Calculations on MoCu2 (space group I4/mmm) with DFT-HSE06 yield a C13 of 151.6 GPa, a C33 of 208.4 GPa, a C44 of 108.4 GPa, a Poisson's ratio (Voigt–Reuss–Hill average) of 0.341, a longitudinal sound velocity v$_l$ (polycrystalline) of 5.319 km s⁻¹ and a v$_t$ (polycrystal) of 2.612 km s⁻¹. Calculations on tetragonal Mn$_2$Fe$_2$Ni (space group I4mm, no. 107) with DFT-PBEsol (remark: doubtful) yield a C13 of 142.4 GPa, a C33 of 320.4 GPa, a C44 of 140.5 GPa, a largest on-site spin moment of 2.304 Bohr magnetons, a Poisson's ratio (Voigt–Reuss–Hill average) of 0.269 and a longitudinal sound velocity v$_l$ (polycrystalline) of 6.269 km s⁻¹. With DFT-PBEsol, we obtain for rhombohedral Al$_7$As$_5$Sb$_2$ (space group R3m, no. 160) a C13 of 34.90 GPa, a C33 of 129.3 GPa, a C44 of 30.86 GPa, a Poisson's ratio (Voigt–Reuss–Hill average) of 0.270, a Vickers hardness (empirical model) of 5.361 GPa and a longitudinal sound velocity v$_l$ (polycrystalline) of 5.377 km s⁻¹. Calculations on tetragonal TiNiGa (space group I4mm, no. 107) with DFT-HSE06 yield a C13 of 132.3 GPa, a C33 of 208.6 GPa, a C44 of 78.71 GPa, a Poisson's ratio (Voigt–Reuss–Hill average) of 0.316, a longitudinal sound velocity v$_l$ (polycrystalline) of 5.811 km s⁻¹ and a v$_t$ (polycrystal) of 3.016 km s⁻¹. Calculations on tetragonal Be$_2$CuGaTe$_4$ (space group I-42m, no. 121) with DFT-PBEsol yield a C13 of 43.68 GPa, a C33 of 88.53 GPa, a C44 of 41.82 GPa, a Poisson's ratio (Voigt–Reuss–Hill average) of 0.266, a longitudinal sound velocity v$_l$ (polycrystalline) of 4.247 km s⁻¹ and a v$_t$ (polycrystal) of 2.397 km s⁻¹. With DFT-PBEsol, we obtain for SrAl2Te4 (space group P4/nbm) a C13 of 15.80 GPa, a C33 of 73.18 GPa, a C44 of 18.17 GPa, a Poisson's ratio (Voigt–Reuss–Hill average) of 0.246, a longitudinal sound velocity v$_l$ (polycrystalline) of 3.226 km s⁻¹ and a v$_t$ (polycrystal) of 1.872 km s⁻¹. With r2SCAN+D3(BJ), we obtain for rhombohedral Ca$_2$CuZn (space group R3m, no. 160) a C13 of 18.60 GPa, a C33 of 33.00 GPa, a C44 of 10.86 GPa and a Poisson's ratio (Voigt–Reuss–Hill average) of 0.342. Calculations on tetragonal ZrInZn$_2$ (space group I-4m2, no. 119) with DFT-HSE06 yield a C13 of 66.88 GPa, a C33 of 109.2 GPa, a C44 of 18.61 GPa, a Poisson's ratio (Voigt–Reuss–Hill average) of 0.348, a longitudinal sound velocity v$_l$ (polycrystalline) of 4.136 km s⁻¹ and a v$_t$ (polycrystal) of 1.996 km s⁻¹.